{"compound": "H_i in a-In-Ga-O (In:Ga = 1:5)", "system": "averaged over sites", "method": "HSE06", "remark": "a learned potential made the glass; probably too shallow; leaves out levels buried in the valence band, so may be too shallow", "position of the filled H Kohn–Sham state relative to the CBM at charge -1 [eV]": -2.69}
{"compound": "interstitial H in amorphous In-Ga-Zn oxide (In:Ga:Zn = 3:1:1)", "system": "mean over sites", "method": "HISS", "remark": "a learned potential made the glass; leaves out levels buried in the valence band, so may be too shallow", "position of the filled H Kohn–Sham state relative to the CBM at charge -1 [eV]": -2.56}
{"compound": "H_i in a-Ga-Zn-O (Ga:Zn = 1:1)", "system": "local coordination 2 Zn, mean of 16 sites", "method": "HSE06", "remark": "a learned potential made the glass; probably too shallow; leaves out levels buried in the valence band", "position of the filled H Kohn–Sham state relative to the CBM at charge -1 [eV]": -2.38}
{"compound": "H_i in a-In-Zn-O (In:Zn = 1:1)", "system": "averaged over sites", "method": "DD-PBE0", "remark": "a learned potential made the glass; leaves out levels buried in the valence band, so may be too shallow; some of its traps are shallow in r2SCAN, and may ionise in a larger cell", "position of the filled H Kohn–Sham state relative to the CBM at charge -1 [eV]": -2.19}
{"compound": "H interstitial in amorphous In-Ga-Zn-O (In:Ga:Zn = 5:1:3)", "system": "averaged over sites", "method": "DD-PBE0", "remark": "a learned potential made the glass; leaves out levels buried in the valence band, so may be too shallow", "position of the filled H Kohn–Sham state relative to the CBM at charge -1 [eV]": -2.32}
{"compound": "H interstitial in amorphous In-Ga-Zn-O (In:Ga:Zn = 4:1:1)", "system": "averaged over 8 sites with neighbourhood 1 In + 1 Zn", "method": "HSE06", "remark": "a learned potential made the glass; probably too shallow; leaves out levels buried in the valence band", "position of the filled H Kohn–Sham state relative to the CBM at charge -1 [eV]": -1.73}
{"compound": "H interstitial in amorphous In-Ga-Zn-O (In:Ga:Zn = 2:3:1)", "system": "averaged over sites", "method": "HSE06", "remark": "a learned potential made the glass; probably too shallow; leaves out levels buried in the valence band, so may be too shallow", "position of the filled H Kohn–Sham state relative to the CBM at charge -1 [eV]": -2.19}
{"compound": "interstitial H in amorphous Ga-Zn oxide (Ga:Zn = 2:1)", "system": "mean over 5 sites with 1 Ga around the site", "method": "HSE06", "remark": "a learned potential made the glass; probably too shallow; leaves out levels buried in the valence band", "position of the filled H Kohn–Sham state relative to the CBM at charge -1 [eV]": -2.72}
{"compound": "H_i in a-In-Ga-O (In:Ga = 1:1)", "system": "averaged over sites", "method": "HSE06 (relaxed in HSE06)", "remark": "a learned potential made the glass; probably too shallow; leaves out levels buried in the valence band, so may be too shallow", "position of the filled H Kohn–Sham state relative to the CBM at charge -1 [eV]": -2.21}
{"compound": "H interstitial in amorphous In-Ga-Zn-O (In:Ga:Zn = 1:1:2)", "system": "averaged over 5 sites with neighbourhood 1 Ga + 1 Zn", "method": "HSE06", "remark": "a learned potential made the glass; probably too shallow; leaves out levels buried in the valence band", "position of the filled H Kohn–Sham state relative to the CBM at charge -1 [eV]": -2.04}
{"compound": "H interstitial in amorphous In-Ga-Zn-O (In:Ga:Zn = 2:1:1)", "system": "local coordination 2 In, mean of 6 sites", "method": "HSE06", "remark": "a learned potential made the glass; probably too shallow; leaves out levels buried in the valence band", "position of the filled H Kohn–Sham state relative to the CBM at charge -1 [eV]": -2.01}
{"compound": "H interstitial in amorphous In-Ga-Zn-O (In:Ga:Zn = 2:2:1)", "system": "averaged over sites", "method": "HISS", "remark": "a learned potential made the glass; leaves out levels buried in the valence band, so may be too shallow", "position of the filled H Kohn–Sham state relative to the CBM at charge -1 [eV]": -2.80}